| Compound | Case | Theory | Calculated gap between filled and empty levels [eV] |
|---|---|---|---|
| ordered Hf0.75Ti0.25SSe | Cl(S) (site 4 of 4) in a sheet, 1 of 12 replaced | hybrid DFT (HSE06) | 0.743 |